Computed values

NbRh₂Al₃ (space group P4/mmm), (1 1 0) facet, 6.2 Å thick layer | HSEsol+SOC | work function φ: 4.51 eV
SrAs (space group P-6m2), (11-20) surface, 7.2 Å film | optB88-vdW | work function φ: 3.11 eV
CaHg2 (space group P6/mmm), (11-20) surface, 7.3 Å film | PBEsol | work function φ: 3.84 eV
ZrTiCu, (110) surface slab, thickness ≈ 9 Å | HSE06 | work function φ: 3.95 eV